[DFT (PBEsol)] chalcopyrite CuAlSe2 (I-42d), (110) surface, 3.9 Å film: valence band maximum below the vacuum level = 5.9 eV
[optB88-vdW] MoTiN2O2 (#12), (001) surface, 12.6 Å film: valence band maximum below the vacuum level = 6.5 eV
[r2SCAN meta-GGA] rock salt lead(II) selenide (#225), (001) surface, 12.5 Å film: valence band maximum below the vacuum level = 4.6 eV
[LAK] Ge2CO2 (I-4m2), sheet, 2 layers: valence band maximum below the vacuum level = 8.0 eV
[DFT (PBE)] CdPbSSe (#160), (11-20) surface, 8.3 Å film: valence band maximum below the vacuum level = 5.0 eV
[DFT (PBE)] GaInPAs (#160), (11-20) surface, 8.3 Å film: valence band maximum below the vacuum level = 5.1 eV
[r2SCAN meta-GGA] ordered Hf0.4Zr0.6S2, two-dimensional structure: valence band maximum below the vacuum level = 6.8 eV
[DFT (PBE)] antifluorite lithium selenide, (110) surface, 4.3 Å film: valence band maximum below the vacuum level = 5.2 eV